Computed values

Compound  Symmetry  System  Method  Result
SrHg3Ga  I4mm  +1.5% uniaxial strain along [100], other dimensions held  HSEsol  DOS within ~0.2 eV of EF 0.368 states/eV per atom; total energy per atom referenced to zero strain 1.565 meV atom⁻¹; tension-positive uniaxial stress 1.249 GPa
TiWC  Cm  -  OFR2  DOS within ~0.2 eV of EF 0.398 states/eV per atom
MoSi2 (moly disilicide)  Cmcm  -  r2SCAN  DOS within ~0.2 eV of EF 0.348 states/eV per atom
Co2GaGe  Fm-3m  +4.5% biaxial strain in the (001) plane  PBEsol  DOS within ~0.2 eV of EF 0.641 states/eV per atom; mean carrier speed at the Fermi energy 2.999 10⁵ m/s; spin polarization around the Fermi energy -4.64 %; highest spin magnetic moment among all atomic sites 0.584 Bohr magnetons; total energy per atom referenced to zero strain 34.99 meV atom⁻¹; average in-plane stress (tensile positive) 9.809 GPa
BaCaZn2Ag2  P-3m1  -  r2SCAN+SOC  DOS within ~0.2 eV of EF 0.601 states/eV per atom
InGaB3Sb5  Cm  -  LDA  DOS within ~0.2 eV of EF 0.059 states/eV per atom
TaZn2Sb  I-4m2  -  r2SCAN  DOS within ~0.2 eV of EF 0.162 states/eV per atom; mean carrier speed at the Fermi energy 3.799 10⁵ m/s; orientationally averaged unscreened plasma frequency 2.575 eV; basal-plane Drude plasma energy ħω_p 2.793 eV; c-axis Drude plasma frequency 2.071 eV; product of resistivity and electron mean free path, averaged over directions 41.14 10⁻¹⁶ Ω m²
Ag2InSnSb2  R3m  -  PBEsol  DOS within ~0.2 eV of EF 0.429 states/eV per atom